Simulation summary

r2SCAN+SOC run on RhPt8Al2(0 0 1) [C2/m], 17.7 Å film finished: density of states within about 0.2 eV of the Fermi energy = 0.812 states/eV per atom